## In3Pd7 (space group C2/m)
r2SCAN+SOC results
remark: doubtful: it includes the strain energy of another functional's geometry
energy of formation: -0.54 eV/atom

## Hf2Y2N3 (space group C2/m), (010) face, film thickness 5.0 Å
HISS results
density of states within about 0.2 eV of the Fermi level: 0.552 states/eV per atom

## ZnMgTe2 (space group Pna2_1), (010) face, film thickness 17.7 Å
HSE06 results
ionization energy: 6.04 eV

## In2SiO5 (space group P-1), Ga atom occupying an In lattice site (site 4 of 4), 1 of 8 replaced
r²SCAN results
substitution energy: -0.39 eV

## La2CaP, thin film exposing the (11-20) face, ≈8-Å-thick layer with the outermost Ca substituted by Mg, indices in the ordered crystal's lattice basis
PBEsol results
mean distance to the nearest neighbour: 2.910 Å
height between the outermost atoms: 6.095 Å
distance from a replaced site to the nearest atom of the rest of the film: 3.288 Å

## TiSrF5 (space group C2/c), Pb atom occupying a Ti lattice site, 1 of 4 replaced
r²SCAN results
substitution energy: 3.61 eV

## RuTlF6 (space group R-3), Ir substituting for Ru, 1 in 4
PBEsol results
remark: doubtful
net spin moment of the cell: 7 μB
largest spin moment on one atom: 1.712 μB

## NiPdCo6 (space group P3m1), (11-20) face, film thickness 6.3 Å
r²SCAN results
surface energy: 2.18 J/m2